Computed values

[r²SCAN] Nb3Te4 (space group P63/m), Au substituting for Nb, 16.7% Au: density of states within about 0.4 eV of the Fermi energy = 0.443 states/eV per atom
[HSE06] alpha-MoB2 (space group P6/mmm), N substituting for B, 6.25% N: density of states within about 0.4 eV of the Fermi energy = 0.261 states/eV per atom
[HSE06] BaSrMgTaO6 (space group F-43m, no. 216), zirconium replacing strontium (Zr_Sr), 1 in 4: density of states within about 0.4 eV of the Fermi energy = 0.403 states/eV per atom
[optB88-vdW] MgLa2Pd3As4 (magnesium lanthanum palladium arsenide) (space group P-4m2, no. 115), neutral palladium vacancy defect (Vac_Pd) (4-fold site), 40-atom cell: density of states within about 0.4 eV of the Fermi energy = 0.346 states/eV per atom
[HSE06] Mn2Fe2PtNi intermetallic (space group Amm2, no. 38): density of states within about 0.4 eV of the Fermi energy = 0.326 states/eV per atom, near-EF spin polarization = -41.81 %, maximum spin magnetic moment on a single atom = 3.762 μB
[HSE12s] B2 RuAl, antimony replacing aluminum (Sb_Al), 25% Sb: density of states within about 0.4 eV of the Fermi energy = 0.231 states/eV per atom
[r²SCAN] LaPdZnGe2 (lanthanum palladium zinc germanide) (space group I-4m2, no. 119), neutral germanium vacancy defect (Vac_Ge), 25-atom cell: density of states within about 0.4 eV of the Fermi energy = 0.367 states/eV per atom
[PBEsol] Ba2IrO4 (barium iridium oxide) (space group P4/mmm, no. 123), neutral barium vacancy defect (Vac_Ba), 28-atom cell (remark: not the ground state): density of states within about 0.4 eV of the Fermi energy = 0.442 states/eV per atom, near-EF spin polarization = 16.49 %, total magnetic moment per cell = 9.91 μB, maximum spin magnetic moment on a single atom = 0.989 μB
[AM05] YPd6Ga4 intermetallic (space group P-6m2, no. 187): density of states within about 0.4 eV of the Fermi energy = 0.410 states/eV per atom
[r²SCAN] Cr3Si4 (chromium silicide) (space group I4/mmm, no. 139): density of states within about 0.4 eV of the Fermi energy = 0.359 states/eV per atom
[r²SCAN] Zr5TaSi4 (zirconium tantalum silicide) (space group P4/m, no. 83), neutral silicon vacancy defect (Vac_Si), 30-atom cell: density of states within about 0.4 eV of the Fermi energy = 0.666 states/eV per atom
[WC] RuNi4Si10 (ruthenium nickel silicide) (space group R-3m, no. 166), germanium replacing silicon (Ge_Si) (site 4 of 5), 10% Ge: density of states within about 0.4 eV of the Fermi energy = 0.286 states/eV per atom
[r²SCAN] Ti3Cr3CN5 (space group P3m1, no. 156), neutral chromium vacancy defect (Vac_Cr) (site 1 of 3), 48-atom cell (remark: not the ground state): density of states within about 0.4 eV of the Fermi energy = 0.367 states/eV per atom, near-EF spin polarization = 39.82 %, total magnetic moment per cell = 28.41 μB, maximum spin magnetic moment on a single atom = 2.567 μB
[r2SCAN+SOC] Nb4AuSiC2 (space group P-6m2), neutral C vacancy, 32-atom cell: density of states within about 0.4 eV of the Fermi energy = 0.503 states/eV per atom
[HSE06] Ti3S (titanium sulfide) (space group Cmcm, no. 63), chlorine replacing sulfur (Cl_S), 1 in 6: density of states within about 0.4 eV of the Fermi energy = 0.504 states/eV per atom
[HISS] Ni2Ge (nickel germanide) (space group P63/mmc, no. 194): density of states within about 0.4 eV of the Fermi energy = 0.354 states/eV per atom